{"compound": "gaseous [VH4]2", "method": "PBE0-D3(BJ)", "remark": "a species has a lower, rearranged form", "minimum V-H distance from the central atom to a ligand [Å]": 1.623, "longest V-H bond length, centre to ligand [Å]": 1.921, "q_IAO of the central V [e]": 0.84, "net atomic charge of the central vanadium atom by Bader partitioning [e]": 1.56, "internuclear distance between the central atoms [Å]": 2.610}
{"compound": "gaseous VH4⁺", "system": "triplet, rearranged, cation of: vanadium tetrahydride", "method": "ωB97X-D3(BJ)", "shortest d(V–H) [Å]": 1.790}